crystal & space group & functional & energy difference ΔE with respect to the Amm2 arrangement having 62% dissimilar-atom pairs [meV atom⁻¹] \\
\hline
monoclinic V$_6$O$_7$F$_5$ & No. 5 & PET-OMat-S (machine-learned potential) & -27.58 \\